First-principles data

* baddeleyite-type HfO2, interstitial C, charge +3, spin 1/2, about C1 symmetry, nucleus: O with 4 Hf at 2.10 to 2.26 Å, 3.01 Å from the atom with the most spin: hybrid DFT (HSE06) (remark: this charge is never the stable one) isotropic hyperfine parameter a for ¹⁷O -5.24 MHz, A_dip(¹⁷O) (A∥ = A_iso + 2A_dip) -2.81 MHz, ¹⁷O quadrupole coupling constant -0.73 MHz, quadrupole asymmetry parameter 0.47, ∫(ρ↑ − ρ↓) dV over the atom's Voronoi cell 0.018 electrons, PAW-sphere s spin population of the atom 0.001 electrons
* alpha-quartz SiO2 (space group P3_221), F substituting for O next to Mg substituting for Si, charge 0, spin 1/2, about C1 symmetry, nucleus: O with 2 Si at 1.60 to 1.62 Å, 2.56 Å from the atom with the most spin: PBEsol on HSE06 geometries (remark: HSE06, which gave the structure, may spread the hole too far) isotropic hyperfine parameter a for ¹⁷O -4.06 MHz, A_dip(¹⁷O) (A∥ = A_iso + 2A_dip) -8.28 MHz, ¹⁷O quadrupole coupling constant -4.60 MHz, ∫(ρ↑ − ρ↓) dV over the atom's Voronoi cell 0.049 electrons